First-principles data

Crystal  Case  Method  Remark  Result
(NH2 + H)/AlN(10-10) at full coverage (one NH2 atop each surface Al, one H atop each surface N)  band of the antisymmetric Al-N stretch of NH bonded to three Al (one mode per cell) at the reacting site after the step N-H* + HfCl4 → N-HfCl3* + HCl, supercell cross-section 0.9 nm²  HSE06-D3(BJ)  not checked against measurements; this method's intensities are noisy here, and weak ones by twofold or more; the product may have lower forms; less sure, as it couples to atoms that were held  out-of-plane IR intensity per cell 0.2 km/mol
F-terminated monoclinic HfO2(001) (7.6 bridging F/nm²)  F atom (bonded to Hf of the surface; F-surface Hf 2.01 Å) of reacted NF3 (split into NO (with O from the slab, with no bond to the surface) and 3 × F (on Hf)), surface coverage 0.95 nm⁻²  r2SCAN ΔSCF on r2SCAN+rVV10 geometries  its lab check passed, but had no case like this; one of several forms of this termination; the surface is metastable, as it has a lower form; other products may be lower  F 1s core ionization energy (relative to the vacuum level of the surface with no adsorbate, calibrated using one experimental peak) 689.77 eV
a-Ga-Zn-O (cation ratio Ga:Zn = 1:5)  O atom (bonded to 4 Zn; 1.68 Å from the defect) at interstitial H (charge +1; as a hydroxyl; nearest metals Zn at 2.3 Å, Zn at 2.4 Å, Zn at 2.4 Å, Ga at 2.6 Å and Zn at 3.1 Å)  LAK on r2SCAN geometries  such values missed their lab check; a learned potential made the glass; includes a lasting rearrangement of the glass  ¹⁷O C_Q 3.11 MHz
reaction Ir(C2H4)2(acac)* + O* → Ir(CH3C(O)CHC(CH2)O)(C2H4)2* + OH* on Ir(100)  acac: acetylacetonate  optB88-vdW//rev-vdW-DF2  the same calculation in rev-vdW-DF2 missed its lab check  activation barrier with respect to the separately adsorbed reactants 0.67 eV